NiTaB in Cmcm, (001)-oriented surface, 9.1 Å film | r2SCAN (remark: doubtful) | average DOS within approximately ±0.2 eV of the Fermi level 0.597 states/eV per atom
Co₂BaSi₂ in I4/mmm, (101)-oriented surface, 11.1 Å film | v2-sregTM | electron work function 4.10 eV
W₂Zr₁₃Hf₃P₁₈ in P1, middle pair | r2SCAN | minimum W–W separation 4.127 Å
MgPt4Ni2Pd2 in Imm2 | HSE06 (remark: doubtful) | E_form -0.41 eV/atom
In₅As₃Sb₂ in C2/m, neutral hydrogen at an interstitial site (Hᵢ), 30-atom cell | r2SCAN | maximum atomic displacement in the host lattice 0.420 Å
Sc₂Ba₂O₂Te₃ in C2/m | vdW-DF2 | CBM effective mass 0.60 m0
NiYP in P6₃/mmc, neutral phosphorus monovacancy (V_P), 36-atom cell, from the pure elements | r2SCAN | E_form 4.64 eV
Fe6SiGe2 in P-62m, (10-10) surface, 5.6 Å film | PBEsol+DMFT | largest paramagnetic-state d-shell local moment at long times 2.201 μB | largest unscreened (instantaneous) d-shell local moment 2.527 μB
SnTi₂N in P6₃/mmc, arsenic at the tin position (As_Sn), 1 in 8 | HSE06 (remark: doubtful) | ΔE_sub -0.28 eV
SnS₂ in Fd3̄m, iron at the tin position (Fe_Sn), 6.25% Fe | BEEF-vdW | net spin magnetization integrated over the cell 1.998 μB | max. atomic spin moment ms 1.858 μB
IrMnCaGe₂ in I4̄m2 | vdW-DF2 (remark: doubtful: it includes the strain energy of another functional's geometry) | E_form -0.37 eV/atom
YTaN2O in Pmc21 | MACE-MPA-0 (machine-learned potential) | E_form -2.01 eV/atom
Hf6In2N in P-3m1, (0001) surface, 15.3 Å film | PBEsol | electron work function 4.34 eV
Ni₂PtRu in I4̄m2 | PBEsol (remark: without LO-TO splitting) | highest phonon wavenumber at q = 0 (without LO–TO splitting) 254 cm⁻¹
Ag₂NiCo₅ in Cm, neutral cobalt monovacancy (V_Co) (site 1 of 5), 24-atom cell | PBEsol | average DOS within approximately ±0.4 eV of the Fermi level 1.068 states/eV per atom | DOS spin polarization near EF -68.22 % | net spin magnetization integrated over the cell 25.13 μB | max. atomic spin moment ms 1.748 μB
AuSbS₂ in P1̄, neutral sulfur monovacancy (V_S) (2-fold site), 32-atom cell, from the pure elements | PBEsol | E_form 1.07 eV
Ga₂InB₂Sb₅ in R3m, (112̄0)-oriented surface, 6.1 Å film | optPBE-vdW (remark: doubtful: it includes the strain energy of another functional's geometry) | surface formation energy 0.36 J m-2
InZr₅ in Cmmm, (100)-oriented surface, 6.6 Å film | HSE06 | electron work function 3.73 eV
CuUAs₂ in P4/nmm, (100)-oriented surface, 3.9 Å film | HSE06 | theoretical VBM–CBM gap 0.00 eV
CrPd9Cu2 in P4/mmm, neutral Pd-on-Cr antisite, 48-atom cell, from the pure elements | PBEsol (remark: not the ground state) | E_form 0.16 eV
Fe₄Bi₂O₉ in Pbam, sulfur at the oxygen position (S_O) (site 3 of 4), 1 in 18 | PBEsol (remark: not the ground state; doubtful: the moment doesn't fit the electron count, so bands are partly filled on this k-mesh) | average DOS within approximately ±0.4 eV of the Fermi level 0.594 states/eV per atom | DOS spin polarization near EF -45.27 % | net spin magnetization integrated over the cell 29.03 μB | max. atomic spin moment ms 3.611 μB
L12 Rh₃Ti | r²SCAN+SOC | average DOS within approximately ±0.4 eV of the Fermi level 0.857 states/eV per atom
Ge3SSeTe in Cm, Sb substituting for Se, 1 in 4 | PBEsol | a-axis length 7.036 Å | cell length b 3.936 Å | unit-cell parameter c 9.700 Å | doped-site bond distance d_avg, averaged over the 6 nearest neighbours 2.829 Å | lattice volume change on a per-atom basis -0.028 %
MnSn₂Te₄ in C2/m, (110)-oriented surface, 11.7 Å film | TM | theoretical VBM–CBM gap 0.00 eV